DFT results

Task: estimate the GGA-PBEsol result for the point defect Cl(F) (site 2 of 3) in Ba2F5 [Ibam, #72] (with 5% chlorine).
Answer: density of states within about 0.4 eV of the Fermi level 0.553 states/eV per atom

Q: What does DFT-LDA give for rock-salt YSe?
A: The density of states within about 0.4 eV of the Fermi level is 0.463 states/eV per atom.

Task: estimate the vdW-DF2 result for the point defect W(Mo) in MoAl12 [Im-3, #204] (1/4 substitution) (remark: doubtful).
Answer: density of states within about 0.4 eV of the Fermi level 0.325 states/eV per atom

Q: What does HSE06 hybrid DFT give for Sc6As2Te3Se [P-1]?
A: The density of states within about 0.4 eV of the Fermi level is 0.383 states/eV per atom.

Q: What does HSE06 hybrid DFT give for the point defect V(Al)^0 (next to 9 Al, 1 Rh and 1 Ru) in RuRhAl12 [Amm2, #38] (28-atom host supercell)?
A: The density of states within about 0.4 eV of the Fermi level is 0.231 states/eV per atom.

Q: What does LAK give for W2SiGe3 [Amm2, #38]?
A: The density of states within about 0.4 eV of the Fermi level is 0.307 states/eV per atom.

Q: What does GGA-PBEsol give for the point defect Pb(Si) (site 5 of 6) in Si3GeSn2 [P3m1, #156] (1/18 substitution)?
A: The density of states within about 0.4 eV of the Fermi level is 0.212 states/eV per atom.

Task: estimate the DFT-LDA result for AgBF5 [P4/n, #85].
Answer: density of states within about 0.4 eV of the Fermi level 0.144 states/eV per atom

Task: estimate the GGA-PBEsol result for Ta4CoIr3Ge4 [R3m, #160] (remark: doubtful: the average over energy may be far from the value at the Fermi level itself, and can even change the other way).
Answer: density of states within about 0.4 eV of the Fermi level 0.462 states/eV per atom

Task: estimate the LAK result for RhB [P63/mmc, #194].
Answer: density of states within about 0.4 eV of the Fermi level 0.120 states/eV per atom

Task: estimate the r2SCAN+D3(BJ) result for TaNb2MoS8 [P-6m2] (remark: doubtful).
Answer: density of states within about 0.4 eV of the Fermi level 0.311 states/eV per atom and spin polarisation near the Fermi level -38.99 %

Q: What does r2SCAN+SOC give for the point defect Hf(Nb) in α-NbPd3 (1/9 substitution)?
A: The density of states within about 0.4 eV of the Fermi level is 0.447 states/eV per atom.

Task: estimate the r2SCAN-L result for the point defect Li(Fe) in Heusler Co2FeSi (1/8 substitution).
Answer: density of states within about 0.4 eV of the Fermi level 0.491 states/eV per atom, net spin moment of the cell 40.72 μB and largest spin moment on one atom 2.906 μB

Q: What does vdW-DF-C09 give for the point defect Au(Ir) in SrLaIr [P21/m, #11] (1/8 substitution)?
A: The density of states within about 0.4 eV of the Fermi level is 0.620 states/eV per atom.

Q: What does r2SCAN meta-GGA give for Cu substituting for Co (site 5 of 6) in Co6PdNi [P3m1] (4.17% Cu)?
A: The density of states within about 0.4 eV of the Fermi level is 0.785 states/eV per atom, the spin polarisation near the Fermi level is -66.89 %, the net spin moment of the cell is 46.21 μB and the largest spin moment on one atom is 2.057 μB.

Q: What does HSE06 hybrid DFT give for Al6Sb5As [P-62m, #189]?
A: The density of states within about 0.4 eV of the Fermi level is 0.278 states/eV per atom.